compound	case	method	remark	result
Si dangling bond (backed by three O) with added S near the interface of SiO2 on Si0.75Ge0.25(001) strained to Si	3.6 Å into the amorphous SiO2 from interface 2	HSE	one site in one model; a lower structure may be missing; this method missed its lab check	transition level above valence band of Si0.75Ge0.25 (0/-1) 0.02 eV
B on Si's site with added H near the interface of pseudomorphic Si0.75Ge0.25 on Si(001)	3.4 Å into the Si from interface 1	TASK	one site in one model; a metastable level in HSE06; the passivant doesn't stay bonded at the defect; the same calculation in HSE06 missed its lab check	transition level above valence band of Si0.75Ge0.25 (-1/-2) 0.35 eV
As on Si's site with added H near the HfO2/SiO2/Si0.75Ge0.25(001) interface, with Si0.75Ge0.25 strained to Si	3.1 Å into the Si0.75Ge0.25 from interface 1, the upper (001) face of Si0.75Ge0.25 against SiO2	TASK	one site in one model; one charge is only metastable; the passivant doesn't stay bonded at the defect; the same calculation in HSE06 missed its lab check	transition level above valence band of Si0.75Ge0.25 (+2/+1) -0.23 eV; transition level above valence band of Si0.75Ge0.25 (+2/0) -0.30 eV; transition level above valence band of Si0.75Ge0.25 (+1/0) -0.36 eV